PBEsol on HSE06 geometries predicts that Tc on C's site in C (Fd-3m) (charge 0, spin 1/2, about D2d symmetry, nucleus: C with 4 C at 1.52 to 1.55 Å, 3.92 Å from the atom with the most spin, mean of 4 alike) has an isotropic ¹³C hyperfine coupling a of 4.19 MHz, an axial ¹³C hyperfine coupling b (A∥ = a + 2b) of 0.83 MHz and a net spin on the atom (in its Voronoi cell) of 0.005 electrons.

HSE06 predicts that the vacancy-sulfur pair (VC–SC) in 4H-silicon carbide (4H polytype, charge +1, spin 1/2, on the hexagonal site of C and the quasi-cubic site of C, about Cs symmetry, nucleus: C with 4 Si at 1.87 to 2.01 Å, 3.46 Å from the atom with the most spin, mean of 2 alike) has an isotropic ¹³C hyperfine coupling a of 35.8 MHz, an axial ¹³C hyperfine coupling b (A∥ = a + 2b) of 4.62 MHz, a net spin on the atom (in its Voronoi cell) of 0.048 electrons, a net s spin on the atom (in its PAW sphere) of 0.006 electrons and a net p spin on the atom (in its PAW sphere) of 0.025 electrons.